Computed values

Calculations on the recoil ejection of CuN from the surface of initially clean Cu(111) with 4.6 N atoms added per nm² (8.228 eV outward recoil normal to the surface applied to all of CuN including shared ligands, one trajectory, 8 Cu-Cu, 1 Cu-N, 3 N-Cu bonds to the surface, Cu 0.27 Å below the highest atom, A = 0.66 nm², T = 0 K, fragment tracked as kicked atoms plus retained ligands, lost pieces excluded) with r2SCAN molecular dynamics yield a retarding force on the leaving fragment at 148.95 fs of 1.78 eV/Å, a retarding force on the leaving fragment at 174.22 fs of 0.14 eV/Å and a retarding force on the leaving fragment at 177.02 fs of 0.12 eV/Å.